Computed values

Compound & Functional & Remark & E$_c$ − E$_F$ at the interface [eV] & E$_F$ − E$_v$ at the interface [eV] \\
\hline
cubic HfIr$_3$(100) contact to cubic lanthanum phosphide (100) & r2SCAN+rVV10 with HSE06 band edges & this method failed a lab check: a barrier's change between two metals on one substrate & -0.47 & 0.54 \\
indium phosphide (001) with a tungsten digermanide overlayer & r2SCAN with HSE06 band edges & this method failed a lab check: a barrier's change between two contacts on one III–V crystal; this method failed a lab check: a barrier's change between two nitrides or other such compounds on Si or Ge & 0.39 & 0.94 \\